| Formula | Space group | Theory | Volume [A^3/atom] |
|---|---|---|---|
| Mg<sub>3</sub>BeGa<sub>8</sub>Te<sub>16</sub> | #81 | r2SCAN | 31.7 |
| Cs<sub>2</sub>BeAlTiO<sub>4</sub>(AsO<sub>4</sub>) | #7 | HSE06 | 17.2 |